Simulation summary

When Cl$_{6}$K$_{2}$S [Fm$\bar{3}$m] is calculated with hybrid DFT (HSE06), the calculated band gap is 2.71 eV.